Calculations on C40 NbSi2 [P6222] with rSCAN yield a near-Fermi-level density of states (DOS, window half-width ≈ 0.2 eV) of 0.364 states/eV per atom.

Calculations on HfSTe [P3m1, no. 156] with PBE+D3(BJ) yield a near-Fermi-level density of states (DOS, window half-width ≈ 0.2 eV) of 0.223 states/eV per atom and a Fermi-surface average of v$_{F}$ of 3.856 10⁵ m/s.

Calculations on the (100) surface of TiGeSi [C2/c] (6.4 Å film) with r2SCAN yield a near-Fermi-level density of states (DOS, window half-width ≈ 0.2 eV) of 0.582 states/eV per atom.

Calculations on the (010) surface of FeNiB2 [Pmn21] (10.4 Å film) with PBE (remark: doubtful) yield a near-Fermi-level density of states (DOS, window half-width ≈ 0.2 eV) of 0.768 states/eV per atom.

With r2SCAN+rVV10, we obtain for a 2D form of HfSeTe [P3m1, no. 156] (2 monolayers) a near-Fermi-level density of states (DOS, window half-width ≈ 0.2 eV) of 0.143 states/eV per atom.

Calculations on the (010) surface of TiSi [Cmmm] (10.3 Å film) with PBE+rVV10L yield a near-Fermi-level density of states (DOS, window half-width ≈ 0.2 eV) of 0.715 states/eV per atom.

With PBEsol, we obtain for GaVC₂ (gallium vanadium carbide) [P3m1, #156] a near-Fermi-level density of states (DOS, window half-width ≈ 0.2 eV) of 0.284 states/eV per atom, a Hill shear modulus of 34.06 GPa, a Young's modulus (Voigt–Reuss–Hill average) of 94.30 GPa, a C11 of 285.6 GPa, a C12 of 214.5 GPa and a C13 of 91.13 GPa.

With PBE+D3(BJ), we obtain for a 2D form of TiSSe [P6$_{3}$mc, no. 186] (5 monolayers) (remark: doubtful: the k-mesh, or the interpolation on it, may be too coarse) a near-Fermi-level density of states (DOS, window half-width ≈ 0.2 eV) of 0.263 states/eV per atom.